crystal & space group & case & method & result \\
\hline
Ag4Cu2Ni3 & Cm, No. 8 & - & r2SCAN-L & magnetic moment per atom 0.07 μB/atom \\
ordered TaW0.5Mo0.5Co4 & P3m1, No. 156 & Sc_Ta (next to 12 Co, 3 Ta and 1 W), sublattice concentration 1/6 & MACE-MPA-0 (machine-learned potential) & substitution energy E_sub -0.01 eV \\
Mg2CdZn2Se5 & R3m & (11-20) surface, 6.2 Å film & r2SCAN & electron affinity χ 3.46 eV \\
Sn2Pt3S2Se8 & P3m1 & Te substituting for S (next to 3 Pt), 1 in 6 & r2SCAN & density of states within about 0.4 eV of the Fermi energy 0.117 states/eV per atom \\